First-principles data

1. CsRb2Au5Zn2 (space group #38): r²SCAN width of the hyperbolic range of photon energy 0.00 eV, chroma C* 8, lightness L* 74, redness a* -8, yellowness b* 1, least plasma energy over polarisations 1.68 eV
2. KNa2Li2Bi4 (space group #123): r2SCAN+rVV10 width of the hyperbolic range of photon energy 2.02 eV, chroma C* 6, lightness L* 88, redness a* -3, yellowness b* 6, least plasma energy over polarisations 0.21 eV
3. CaIr2B2 (space group #70): r2SCAN+rVV10 width of the hyperbolic range of photon energy 0.00 eV, chroma C* 2, lightness L* 70, redness a* -1, yellowness b* -2, least plasma energy over polarisations 2.06 eV
4. diyttrium carbide electride (space group #166): r2SCAN+rVV10 width of the hyperbolic range of photon energy 0.00 eV, chroma C* 9, lightness L* 65, redness a* 3, yellowness b* 9, least plasma energy over polarisations 1.73 eV
5. Pd15P2 (space group #148): r²SCAN width of the hyperbolic range of photon energy 0.00 eV, chroma C* 5, lightness L* 82, redness a* 1, yellowness b* 5, least plasma energy over polarisations 3.01 eV
6. Li4Bi2Te (space group #139): r²SCAN width of the hyperbolic range of photon energy 1.97 eV, chroma C* 23, lightness L* 77, redness a* 3, yellowness b* 23, least plasma energy over polarisations 0.50 eV
7. ZrCu2Zn (space group #225): r²SCAN width of the hyperbolic range of photon energy 0.00 eV, chroma C* 10, lightness L* 69, redness a* 10, yellowness b* -2, least plasma energy over polarisations 4.47 eV
8. Mg2Pd4GeSi (space group #123): r²SCAN width of the hyperbolic range of photon energy 0.00 eV, chroma C* 33, lightness L* 65, redness a* 30, yellowness b* 12, least plasma energy over polarisations 6.89 eV
9. Ca4In3Si (space group #229): r²SCAN width of the hyperbolic range of photon energy 0.00 eV, chroma C* 10, lightness L* 82, redness a* 5, yellowness b* 8, least plasma energy over polarisations 5.71 eV
10. CaZnAl (space group Pnma): r²SCAN width of the hyperbolic range of photon energy 0.00 eV, chroma C* 4, lightness L* 84, redness a* -2, yellowness b* 4, least plasma energy over polarisations 3.21 eV
11. Y2ScSi2 (space group #127): r²SCAN width of the hyperbolic range of photon energy 0.00 eV, chroma C* 2, lightness L* 74, redness a* 0.00, yellowness b* -2, least plasma energy over polarisations 2.13 eV
12. LiCaCd (space group #74): r²SCAN width of the hyperbolic range of photon energy 0.00 eV, chroma C* 3, lightness L* 90, redness a* -2, yellowness b* 2, least plasma energy over polarisations 4.69 eV
13. PdAs (space group #225): r²SCAN width of the hyperbolic range of photon energy 0.00 eV, chroma C* 17, lightness L* 95, redness a* -4, yellowness b* 17, least plasma energy over polarisations 9.02 eV
14. ThAu2Ge2 (space group #139): r²SCAN width of the hyperbolic range of photon energy 0.00 eV, chroma C* 1, lightness L* 80, redness a* -1, yellowness b* 1, least plasma energy over polarisations 3.53 eV
15. NiZnSb (space group #216): r²SCAN width of the hyperbolic range of photon energy 0.00 eV, chroma C* 17, lightness L* 71, redness a* 3, yellowness b* -17, least plasma energy over polarisations 6.77 eV
16. Li2PtBi (space group #216): r2SCAN+rVV10 width of the hyperbolic range of photon energy 0.00 eV, chroma C* 14, lightness L* 59, redness a* 11, yellowness b* -9, least plasma energy over polarisations 5.91 eV